the unimolecular decomposition HCS⁻ → S⁻ + CH in vacuum was studied in ωB97M-V//ωB97X-D3(BJ) (remark: not checked against measurements), where its dissociation energy (T = 0 K) equals 4.81 eV.
Within ωB97M-V//ωB97X-D3(BJ), the gas-phase dissociation IrCp(CO)(PMe3)⁺ → Ir(CO)(PMe3) + Cp⁺ (remark: not checked against measurements) is found to have a dissociation energy (T = 0 K) of 6.02 eV.
the SnF2(OH)⁺ + F dissociation pathway of isolated SnF3(OH)⁺ was studied in ωB97M-V//ωB97X-D3(BJ) (remark: not checked against measurements), where its dissociation energy (T = 0 K) equals 1.91 eV.
Within ωB97M-V//ωB97X-D3(BJ), the gas-phase dissociation PH2(SiMe3)⁺ → PH(SiMe3)⁺ (rearranged) + H (remark: not checked against measurements) is found to have a dissociation energy (T = 0 K) of 2.25 eV.
the gas-phase reaction Se(SH)⁻ → Se + SH⁻ was studied in ωB97M-V//ωB97X-D3(BJ) (remark: not checked against measurements), where its dissociation energy (T = 0 K) equals 2.34 eV.
Within ωB97M-V//ωB97X-D3(BJ), the gas-phase dissociation SnH2(OMe)⁻ → SnH2⁻ + OCH3 (remark: not checked against measurements) is found to have a dissociation energy (T = 0 K) of 3.17 eV.
the gas-phase dissociation GaH3(py)⁺ → GaH3 + pyridine⁺ (py: pyridine) was studied in ωB97M-V//ωB97X-D3(BJ) (remark: not checked against measurements), where its dissociation energy (T = 0 K) equals 1.58 eV.
Within ωB97M-V//ωB97X-D3(BJ), elimination of neutral N2 from gaseous AgCl(N2)⁻ (a loosely bound anionic complex) to form AgCl⁻ (remark: not checked against measurements) is found to have a dissociation energy (T = 0 K) of 0.06 eV.
the gas-phase dissociation SnHMe2⁺ → SnHMe⁺ (rearranged) + CH3 was studied in ωB97M-V//ωB97X-D3(BJ) (remark: not checked against measurements), where its dissociation energy (T = 0 K) equals 2.20 eV.
Within ωB97M-V//ωB97X-D3(BJ), the unimolecular decomposition SiHFCl⁻ → Cl⁻ + SiHF in vacuum (remark: not checked against measurements) is found to have a dissociation energy (T = 0 K) of 1.84 eV.
Within ωB97M-V//ωB97X-D3(BJ), the gas-phase dissociation Rh(Me-amd)(CO)2⁺ → Rh(CO)2⁺ + Me-amd (Me-amd: N,N'-dimethylacetamidinato) (remark: not checked against measurements; a ground state's spin is unsure) is found to have a dissociation energy (T = 0 K) of 4.30 eV.
Within ωB97M-V//ωB97X-D3(BJ), loss of H⁺ from gas-phase AlH(NCO)⁺ leaving neutral Al(NCO) (remark: not checked against measurements) is found to have a dissociation energy (T = 0 K) of 7.72 eV.
Within ωB97M-V//ωB97X-D3(BJ), the gas-phase dissociation MoCpBr2⁺ → MoCpBr + Br⁺ (remark: not checked against measurements) is found to have a dissociation energy (T = 0 K) of 7.66 eV.
Within ωB97M-V//ωB97X-D3(BJ), the gas-phase dissociation CH2NH2⁺ → CH2=NH⁺ + H (parent molecule: aminomethyl radical) (remark: not checked against measurements) is found to have a dissociation energy (T = 0 K) of 5.19 eV.
the gas-phase dissociation Bi(SH)⁺ → Bi⁺ + SH was studied in ωB97M-V//ωB97X-D3(BJ) (remark: not checked against measurements; an atom's spin-orbit lowering may be too small), where its dissociation energy (T = 0 K) equals 1.75 eV.
Within ωB97M-V//ωB97X-D3(BJ), gas-phase fragmentation of the GeH3(NCO)⁻ anion to GeH2(NCO)⁻ and atomic hydrogen (remark: not checked against measurements) is found to have a dissociation energy (T = 0 K) of 1.08 eV.
anion fragmentation (GeCl3(O2CH)⁻ → GeCl3 + O2CH⁻, gas phase) was studied in ωB97M-V//ωB97X-D3(BJ) (remark: not checked against measurements), where its dissociation energy (T = 0 K) equals 2.29 eV.
Within ωB97M-V//ωB97X-D3(BJ), the gas-phase dissociation Rh(OMe)2⁻ (rearranged) → Rh(OMe)⁻ + OCH3 (remark: not checked against measurements; a ground state's spin is unsure; spin-contaminated) is found to have a dissociation energy (T = 0 K) of 3.73 eV.
the dissociation of gas-phase AuF⁺ into Au⁺ and F was studied in ωB97M-V//ωB97X-D3(BJ) (remark: not checked against measurements; includes a large, rough spin-orbit shift), where its dissociation energy (T = 0 K) equals 1.20 eV.
Within ωB97M-V//ωB97X-D3(BJ), the gas-phase dissociation SnH(NMe2)⁻ → Sn(NMe2) + H⁻ (remark: not checked against measurements) is found to have a dissociation energy (T = 0 K) of 2.56 eV.
Within ωB97M-V//ωB97X-D3(BJ), the gas-phase dissociation BCl2(OSiMe3)⁻ → BCl2⁻ + OSiMe3 (remark: not checked against measurements; the ion is at best metastable; a dipole-bound anion wouldn't show in this basis) is found to have a dissociation energy (T = 0 K) of 4.84 eV.
Within ωB97M-V//ωB97X-D3(BJ), the gas-phase dissociation BCl3(thf)⁺ → BCl2(thf)⁺ + Cl (thf: tetrahydrofuran) (remark: not checked against measurements) is found to have a dissociation energy (T = 0 K) of 0.22 eV.
Within ωB97M-V//ωB97X-D3(BJ), the gas-phase dissociation MgH(OH)⁺ (rearranged) → MgH + OH⁺ (remark: not checked against measurements) is found to have a dissociation energy (T = 0 K) of 10.43 eV.
the gas-phase dissociation LaBr3⁻ → LaBr2⁻ + Br was studied in ωB97M-V//ωB97X-D3(BJ) (remark: not checked against measurements), where its dissociation energy (T = 0 K) equals 4.86 eV.
Within ωB97M-V//ωB97X-D3(BJ), the SiHF⁺ + H dissociation pathway of isolated SiH2F⁺ (remark: not checked against measurements) is found to have a dissociation energy (T = 0 K) of 3.81 eV.
the gas-phase dissociation MoCl2(PMe3)2⁻ → MoCl(PMe3)2 + Cl⁻ was studied in ωB97M-V//ωB97X-D3(BJ) (remark: not checked against measurements; a ground state's spin is unsure), where its dissociation energy (T = 0 K) equals 1.69 eV.
Within ωB97M-V//ωB97X-D3(BJ), the gas-phase dissociation SnF4(NHMe2)⁺ (in loosely held pieces) → SnF4⁺ + HNMe2 (remark: not checked against measurements) is found to have a dissociation energy (T = 0 K) of 6.20 eV.
Within ωB97M-V//ωB97X-D3(BJ), the gas-phase dissociation WO2(NMe2)2⁻ → WO(NMe2)2⁻ + O (remark: not checked against measurements) is found to have a dissociation energy (T = 0 K) of 7.34 eV.
Within ωB97M-V//ωB97X-D3(BJ), the gas-phase dissociation Zr(MeCp)⁺ → Zr + MeCp⁺ (remark: not checked against measurements; an atom's spin-orbit lowering may be too small; a ground state's spin is unsure) is found to have a dissociation energy (T = 0 K) of 6.65 eV.
the gas-phase dissociation CoMe2⁻ → CoMe + CH3⁻ was studied in ωB97M-V//ωB97X-D3(BJ) (remark: not checked against measurements), where its dissociation energy (T = 0 K) equals 3.45 eV.
Within ωB97M-V//ωB97X-D3(BJ), the gas-phase dissociation InMeBr⁻ → InBr + CH3⁻ (remark: not checked against measurements) is found to have a dissociation energy (T = 0 K) of 2.75 eV.
Within ωB97M-V//ωB97X-D3(BJ), loss of I⁺ from gas-phase WI5⁺ leaving neutral WI4 (remark: not checked against measurements; includes a large, rough spin-orbit shift; unsure, as CCSD(T) disagrees; a ground state's spin is unsure; the ion may have a lower form) is found to have a dissociation energy (T = 0 K) of 3.05 eV.